First-principles data

compound  symmetry  system  method  remark  relative energy vs. Cmc21 ordering [meV atom⁻¹]
BaCaHgP2  #1  P1 atomic arrangement with 50% mixed pairs  HSE  doubtful: it includes the strain energy of another functional's geometry  91.75
sodium tin tribromide  P1, #1  Cm site ordering, fraction of unlike pairs = 14%  rev-vdW-DF2  -  -2.669